{"formula": "gaseous NiCl2(C2H4)", "case": "name: dichloro(ethylene)nickel", "xc": "binary-encounter-Bethe (BEB) theory on G0W0 levels//ωB97X-D3(BJ)", "remark": "not checked against measurements", "total electron-impact ionization cross section at 12 eV [Å²]": 0.344, "total electron-impact ionization cross section at 15 eV [Å²]": 2.09, "total electron-impact ionization cross section at 20 eV [Å²]": 5.23, "total electron-impact ionization cross section at 30 eV [Å²]": 9.80, "total electron-impact ionization cross section at 50 eV [Å²]": 13.8, "total electron-impact ionization cross section at 70 eV [Å²]": 14.8}
{"formula": "gaseous CuHCl", "case": "name: chlorohydridocopper", "xc": "binary-encounter-Bethe (BEB) theory on G0W0 levels//ωB97X-D3(BJ)", "remark": "not checked against measurements", "total electron-impact ionization cross section at 12 eV [Å²]": 0.192, "total electron-impact ionization cross section at 15 eV [Å²]": 1.17, "total electron-impact ionization cross section at 20 eV [Å²]": 2.82, "total electron-impact ionization cross section at 30 eV [Å²]": 4.98, "total electron-impact ionization cross section at 50 eV [Å²]": 6.76, "total electron-impact ionization cross section at 70 eV [Å²]": 7.19}
{"formula": "gaseous AlMe2(OEt)", "case": "name: ethoxodimethylaluminium", "xc": "binary-encounter-Bethe (BEB) theory on G0W0 levels//ωB97X-D3(BJ)", "remark": "not checked against measurements", "total electron-impact ionization cross section at 12 eV [Å²]": 0.472, "total electron-impact ionization cross section at 15 eV [Å²]": 2.13, "total electron-impact ionization cross section at 20 eV [Å²]": 6.13, "total electron-impact ionization cross section at 30 eV [Å²]": 11.8, "total electron-impact ionization cross section at 50 eV [Å²]": 16.3, "total electron-impact ionization cross section at 70 eV [Å²]": 17.2}
{"formula": "gaseous HC3N", "case": "name: cyanoacetylene", "xc": "binary-encounter-Bethe (BEB) theory on G0W0 levels//ωB97X-D3(BJ)", "remark": "not checked against measurements", "total electron-impact ionization cross section at 12 eV [Å²]": 0.0330, "total electron-impact ionization cross section at 15 eV [Å²]": 0.643, "total electron-impact ionization cross section at 20 eV [Å²]": 2.12, "total electron-impact ionization cross section at 30 eV [Å²]": 4.38, "total electron-impact ionization cross section at 50 eV [Å²]": 6.43, "total electron-impact ionization cross section at 70 eV [Å²]": 6.96}
{"formula": "gaseous WCl6", "case": "name: tungsten hexachloride", "xc": "binary-encounter-Bethe (BEB) theory on G0W0 levels//ωB97X-D3(BJ)", "remark": "not checked against measurements", "total electron-impact ionization cross section at 12 eV [Å²]": 0.302, "total electron-impact ionization cross section at 15 eV [Å²]": 3.48, "total electron-impact ionization cross section at 20 eV [Å²]": 9.94, "total electron-impact ionization cross section at 30 eV [Å²]": 18.2, "total electron-impact ionization cross section at 50 eV [Å²]": 24.4, "total electron-impact ionization cross section at 70 eV [Å²]": 25.3}
{"formula": "gaseous Fe(OAc)3", "case": "name: tris(acetato)iron", "xc": "binary-encounter-Bethe (BEB) theory on Hartree-Fock orbitals with an ωB97M-V threshold", "remark": "not checked against measurements", "total electron-impact ionization cross section at 12 eV [Å²]": 0.132, "total electron-impact ionization cross section at 15 eV [Å²]": 0.964, "total electron-impact ionization cross section at 20 eV [Å²]": 4.61, "total electron-impact ionization cross section at 30 eV [Å²]": 11.8, "total electron-impact ionization cross section at 50 eV [Å²]": 19.1, "total electron-impact ionization cross section at 70 eV [Å²]": 21.6}
{"formula": "gaseous ZnCl(OEt)", "case": "name: chloro(ethoxo)zinc", "xc": "binary-encounter-Bethe (BEB) theory on G0W0 levels//ωB97X-D3(BJ)", "remark": "not checked against measurements", "total electron-impact ionization cross section at 12 eV [Å²]": 0.281, "total electron-impact ionization cross section at 15 eV [Å²]": 1.60, "total electron-impact ionization cross section at 20 eV [Å²]": 4.39, "total electron-impact ionization cross section at 30 eV [Å²]": 8.59, "total electron-impact ionization cross section at 50 eV [Å²]": 12.3, "total electron-impact ionization cross section at 70 eV [Å²]": 13.4}